DFT results

Within MS-PBEl, ReCoGe (P-62m) is found to have a density of states within about 0.2 eV of the Fermi level of 0.429 states/eV per atom, a spin polarisation near the Fermi level of -3.45 % and a largest spin moment on one atom of 0.904 μB.
KAlTe2 (Cccm) was studied in SCAN+rVV10, where its volume equals 34.9 Å³ per atom.